First-principles data

When Ga1 N2 Sc1 (R3m) is calculated with PBEsol, the harmonic mean of the directional hole effective masses is 0.833 m₀.
When beta-cristobalite-type germania (I-42d) is calculated with mBJ (remark: doubtful), the harmonic mean of the directional hole effective masses is 3.810 m₀.
We ran PBEsol on Si3GeO8 (Immm) and found that its harmonic mean of the directional hole effective masses is 1.244 m₀, its G_VRH is 184.4 GPa, its E_VRH is 452.3 GPa, its maximum zone-centre vibrational frequency of the computational cell is 904.5 cm^-1, its ΔE_mix vs. P42/mnm GeO2 and P42/mnm SiO2 is 19.23 meV per atom and its Hill-averaged Poisson ratio is 0.226.
When Cd1 O4 Zn3 (P-43m) is calculated with PBEsol (remark: doubtful: the gap is so narrow that the bands may be inverted), the harmonic mean of the directional hole effective masses is 0.176 m₀.
We ran PBEsol on zincblende cadmium sulphide (F-43m) and found that its harmonic mean of the directional hole effective masses is 0.264 m₀, its G_VRH is 17.50 GPa, its E_VRH is 47.95 GPa, its C11 is 74.34 GPa and its C12 is 55.08 GPa. When CdS (P63mc) is measured, the Young's modulus is 45 GPa. When CdS (hexagonal, P63mc) is measured, the shear modulus is 15 GPa (293 K, polycrystal average from single-crystal data). When CdS (wurtzite, P63mc) is measured, the hole mass is 0.8 m_e.
When Mg1 Te2 Zn1 (P-4m2) (ε_biax = +1% in the (001) plane) is calculated with PBE, the harmonic mean of the directional hole effective masses is 0.292 m₀.
We ran vdW-DF-cx on rocksalt strontium sulphide and found that its harmonic mean of the directional hole effective masses is 0.500 m₀.
When zinc-blende ZnSe (F-43m) (at 1.5 GPa) is calculated with AM05, the harmonic mean of the directional hole effective masses is 0.235 m₀. When ZnSe (zincblende, F-43m) at ambient pressure is measured, the hole mass is 0.6 m_e (300 K).
When rocksalt barium sulphide (Fm-3m) (ε_biax = +2% in the (001) plane) is calculated with PBE, the harmonic mean of the directional hole effective masses is 0.595 m₀, the energy difference ΔE with respect to the unstrained lattice is 7.839 meV per atom and the avg. in-plane stress (+ = tension) is 1.744 GPa.
We ran LDA on beta-sodium azide and found that its harmonic mean of the directional hole effective masses is 1.937 m₀, its C11 is 42.33 GPa, its C12 is 21.07 GPa, its C13 is 31.71 GPa and its C33 is 123.4 GPa.
We ran PBEsol on Lu1 O8 V2 Y1 (I-4m2) (remark: doubtful) and found that its harmonic mean of the directional hole effective masses is 5.026 m₀.
When Ga1 N2 Y1 (P-4m2) (ε_biax = -2% in the (001) plane) is calculated with r²SCAN, the harmonic mean of the directional hole effective masses is 1.350 m₀, the energy difference ΔE with respect to the unstrained lattice is 5.656 meV per atom and the avg. in-plane stress (+ = tension) is -3.048 GPa.
We ran TPSS on 3C-silicon carbide (F-43m) (-3% axial strain in the [001] direction) and found that its harmonic mean of the directional hole effective masses is 0.504 m₀. In experiments on unstrained SiC (3C, F-43m), the hole mass is 0.45 m_e.
We ran LDA on B1 rubidium hydride and found that its harmonic mean of the directional hole effective masses is 0.700 m₀, its G_VRH is 10.12 GPa, its E_VRH is 24.74 GPa, its C11 is 35.50 GPa, its C12 is 4.52 GPa and its C44 is 7.56 GPa.
When Al1 As1 Ga2 P2 (Cm) is calculated with PBEsol, the harmonic mean of the directional hole effective masses is 0.232 m₀, the G_VRH is 47.44 GPa, the E_VRH is 118.8 GPa, the Hill-averaged Poisson ratio is 0.253 and the empirically estimated Vickers hardness is 7.163 GPa.
We ran GLLB-SC on Ba1 Bi2 Mg2 (P-3m1) and found that its harmonic mean of the directional hole effective masses is 0.174 m₀.
We ran WC on Al3 As1 Sb2 (P3m1) (+3% axial strain in the [0001] direction) (remark: doubtful: the gap is so narrow that the bands may be inverted) and found that its harmonic mean of the directional hole effective masses is 0.156 m₀.
When Al2 As1 In1 P2 (P3m1) is calculated with PBEsol, the harmonic mean of the directional hole effective masses is 0.222 m₀, the G_VRH is 37.66 GPa, the E_VRH is 96.64 GPa, the C11 is 130.9 GPa and the C12 is 48.31 GPa.
When BeHgS2 (P3m1) is calculated with PBEsol, the harmonic mean of the directional hole effective masses is 0.357 m₀, the G_VRH is 29.34 GPa, the E_VRH is 77.22 GPa, the C11 is 92.04 GPa and the C12 is 45.61 GPa.
We ran PBE on B3 beryllium sulphide and found that its harmonic mean of the directional hole effective masses is 0.468 m₀, its G_VRH is 66.43 GPa, its E_VRH is 161.1 GPa, its C11 is 157.6 GPa and its C12 is 61.28 GPa.
We ran GLLB-SC on Hg1 Mg1 S2 (P-4m2) and found that its harmonic mean of the directional hole effective masses is 0.477 m₀.
We ran PBE on rutile stannic oxide (P42/mnm) (ε_biax = +2.25% in the (001) plane, all other strains zero) (remark: doubtful: the gap is so narrow that the bands may be inverted) and found that its harmonic mean of the directional hole effective masses is 1.522 m₀.
We ran PBEsol on InP (indium(III) phosphide) (-1.5% axial strain in the [001] direction) and found that its harmonic mean of the directional hole effective masses is 0.107 m₀, its G_VRH is 32.21 GPa, its E_VRH is 83.50 GPa, its energy difference ΔE with respect to the unstrained lattice is 1.060 meV per atom and its uniaxial stress (+ tensile, − compressive) is -0.853 GPa. When unstrained InP (F-43m) is measured, the shear modulus is 33 GPa and the Young's modulus is 89 GPa. When unstrained InP (zincblende, F-43m) is measured, the hole mass is 0.6 m_e.
We ran PBEsol on cubic antiperovskite potassium auride oxide (ε_biax = -1% in the (001) plane) (remark: doubtful) and found that its harmonic mean of the directional hole effective masses is 1.873 m₀.